Simulation summary

indium manganese zinc fluoride In₂MnZnF₆ in Fm-3m, no. 225 by DFT (PBEsol) -> largest local spin magnetic moment μ_spin 4.326 μ_B
lead tin sulfide Pb₅Sn₂S₇ in P-1, no. 2, V_Pb× (site 3 of 3), 28-atom supercell by DFT-LDA -> calculated energy of the lowest unoccupied state relative to the highest occupied state 0.000 eV
D022 NbAl3 in I4/mmm, (100) surface, 9.6 Å film by rev-vdW-DF2 -> workfunction 4.55 eV
In₃AsS₃ in Cm, no. 8, (010) slab, 4.0 Å slab by PET-OMat-S (machine-learned potential) -> surface energy σ 0.24 J/m²
intermetallic LaCo₂ in Fd-3m, no. 227, Al_Co, sublattice concentration 1/16 by HSE06 hybrid DFT (remark: doubtful: the cells may be in different spin or electronic states, so their differences needn't come from the stated change) -> density of states within about 0.4 eV of the Fermi energy 0.518 states/eV per atom, near-EF spin polarization -15.13 %, net spin magnetic moment per cell 20.61 μ_B, largest local spin magnetic moment μ_spin 2.051 μ_B
Zr2MoW3O16 in P1 by HSE06 hybrid DFT (remark: doubtful: it includes the strain energy of another functional's geometry) -> ΔE_mix vs. C2/c ZrMo₂O₈ and C2/c ZrW₂O₈ 0.579 meV per atom
intermetallic Sr₅PtAg₂ in P-1, no. 2, Pd_Pt, sublattice concentration 1/4 by GAM (remark: doubtful: it includes the strain energy of another functional's geometry) -> substitution energy E_sub 0.55 eV
intermetallic TiFeCuAl in F-43m, no. 216, (110) slab, 12.4 Å slab by r2SCAN meta-GGA -> workfunction 4.39 eV
chromium titanium molybdenum nitride CrTi₂MoN₄ in P3m1, no. 156 by DFT (PBEsol) -> cell volume per atom 9.1 Å³/atom
intermetallic Mg₄NiCu₂ in R-3m, no. 166, Cuᵢ×, relative to the pure elements, supercell of 28 atoms by HSE06 hybrid DFT (remark: doubtful: it includes the strain energy of another functional's geometry) -> energy of formation -0.32 eV
Mg2HfIn in P4/mmm by r2SCAN meta-GGA -> density of states within about 0.4 eV of the Fermi energy 0.415 states/eV per atom
calcium indium antimonide Ca₄InSb in P4/mmm, no. 123, V_In×, 24-atom supercell by r2SCAN meta-GGA -> density of states within about 0.4 eV of the Fermi energy 0.481 states/eV per atom
SrHN in Cmcm, no. 63, (001) slab, 16.3 Å slab by HSE06 hybrid DFT -> surface energy σ 0.30 J/m²
intermetallic PtCuAl₂ in Fm-3m, no. 225, Pt_Cu×, 32-atom supercell by HSE06 hybrid DFT -> density of states within about 0.4 eV of the Fermi energy 0.185 states/eV per atom
ScGeSe in P4/nmm by PET-OMat-S (machine-learned potential) -> cell volume per atom 19.7 Å³/atom
ZrS3 in P21/m, Co substituting for S (site 1 of 3), 1 in 24 by r²SCAN+rVV10 -> substitution energy E_sub 1.76 eV
Ga3P2Sb in Cm by r2SCAN meta-GGA -> lattice constant a 14.92 Å, b lattice parameter 3.999 Å, cell length c 9.556 Å, volumetric mass density 4.758 g/cc, ⟨dNN⟩ 2.407 Å, conventional-cell β 105.9 degrees
intermetallic Pd₂ZnIn in P4/mmm, no. 123, V_Zn×, 32-atom supercell by r2SCAN meta-GGA -> density of states within about 0.4 eV of the Fermi energy 0.369 states/eV per atom
Rb2MnCu2Te4 in C2/m, (001) surface, 9.6 Å film by HSE06 hybrid DFT -> largest local spin magnetic moment μ_spin 4.341 μ_B
cesium lithium mercury fluoride CsLiHgF₆ in P312, no. 149, Fᵢ×, 27-atom supercell by r2SCAN meta-GGA (remark: doubtful: the cells may differ in a second way, such as a distortion that only some of them made, so their differences needn't come from the stated change) -> density of states within about 0.4 eV of the Fermi energy 0.412 states/eV per atom
intermetallic MnCo₂Al₃ in P4/mmm, no. 123, (110) slab, 6.0 Å slab by DFT (PBEsol) -> surface energy σ 2.34 J/m²
ruthenium boride Ru₃B in Cmcm, no. 63, (110) slab, 10.6 Å slab by r²SCAN+D3(BJ)-ATM+SOC -> density of states within about 0.2 eV of the Fermi energy 0.890 states/eV per atom
BaMnP in P4/nmm, (100) surface, 3.8 Å film by DFT (PBEsol) -> magnetization M 0.80 μB per atom
V2MoPd in P4/mmm, (110) surface, 10.8 Å film by DFT-LDA -> workfunction 4.85 eV
zirconium tantalum nitride ZrTaN₃ in Pnma, no. 62, (100) slab, 11.4 Å slab by PET-OMAD-S (machine-learned potential) -> surface energy σ 1.33 J/m²
intermetallic TaMn₄Zn in F-43m, no. 216, Mn_Zn×, 24-atom supercell by DFT (PBEsol) (remark: doubtful) -> density of states within about 0.4 eV of the Fermi energy 1.186 states/eV per atom, near-EF spin polarization 2.93 %, net spin magnetic moment per cell 3.713 μ_B, largest local spin magnetic moment μ_spin 2.744 μ_B
strontium palladium germanide Sr₂Pd₃Ge in R-3m, no. 166, V_Pd×, relative to the pure elements, supercell of 24 atoms by HSE06 hybrid DFT (remark: doubtful: it includes the strain energy of another functional's geometry) -> energy of formation 1.74 eV
Sc4Ru3Ga in R-3m, neutral Ru-on-Sc antisite (next to 1 Ga, 7 Ru and 6 Sc), 32-atom cell by HSE06 hybrid DFT -> density of states within about 0.4 eV of the Fermi energy 0.406 states/eV per atom
barium iridium germanide BaIrGe₃ in I4mm, no. 107, Sb_Ge (4-fold site), sublattice concentration 1/15 by HSEsol -> density of states within about 0.4 eV of the Fermi energy 0.295 states/eV per atom
TaSn₃S₄Se₄ in P2/m, no. 10, I_Se (next to 3 Sn), sublattice concentration 1/8 by rVV10 -> density of states within about 0.4 eV of the Fermi energy 0.282 states/eV per atom
intermetallic Mo₅RuPtAl in Pmm2, no. 25, Pd_Pt, sublattice concentration 1/4 by r2SCAN meta-GGA -> substitution energy E_sub 0.84 eV
rubidium beryllium iodide RbBeI₃ in C2/m, no. 12, (001) slab, 12.0 Å slab by DFT (PBEsol) -> ionisation energy 5.71 eV